Computed values

We ran HSE06 ΔSCF on r²SCAN geometries on an O atom (neighbours Ga at 1.83 Å (which has 4 O), Zn at 1.97 Å (4 O), Zn at 2.04 Å (4 O), In at 2.41 Å (5 O); 2.52 Å from the defect) at interstitial H (charge -1; as H on metal; nearest metals In at 1.9 Å, Zn at 2.1 Å, Ga at 2.1 Å, Zn at 2.3 Å and In at 3.1 Å) in amorphous-phase InGaZnO₄ (remark: not checked against measurements; a learned potential made the glass; usually not the lowest form at this charge; without the cell's charged background, about 0.2 eV higher per unit of positive charge) and found that its XPS chemical shift ΔEb of the O 1s level relative to its mean in the defect-free film is 0.13 eV.